First-principles data

Calculations on TiBaS4 (No. 15) (+2% biaxial strain in (100), no Poisson relaxation) with HSE06 yield a theoretical band gap of 2.3 eV.
With PBEsol, we obtain for chalcopyrite GaAgSe2 (No. 122) (pressure: 4 GPa) a theoretical band gap of 0.4 eV. As measured, GaAgSe2 (I-42d) at ambient pressure has a band gap of 1.83 eV (direct).
Calculations on Nb5W4 (No. 164) with r2SCAN yield a theoretical band gap of 0.0 eV.
Calculations on PtHf2ZrS8 (No. 156) with RS-DDH yield a theoretical band gap of 1.2 eV.
Calculations on FeS2I (C2/m) with HSE06 yield a theoretical band gap of 0.0 eV.
Calculations on ZnAg2La (No. 15) with HSE06 yield a theoretical band gap of 0.0 eV.
Calculations on ReRh3As4 (No. 6) ((001)-plane biaxial strain: -2%) with HSE06 yield a theoretical band gap of 0.0 eV.
With r2SCAN, we obtain for C4H10Se (No. 1) a theoretical band gap of 3.9 eV.
Calculations on H4NiO2Br2 (No. 12) with LDA+U yield a theoretical band gap of 2.2 eV.
Calculations on Sn4H8N2S2 (No. 15) with M06-SX yield a theoretical band gap of 2.8 eV.
Calculations on In4PSb3 (No. 121) (same cell size and shape as In4AsSb3) with HSE06 yield a theoretical band gap of 0.3 eV.
Calculations on PbZrO3 (R-3c) (on the lattice of CaZrO3) with HSE06 yield a theoretical band gap of 3.8 eV.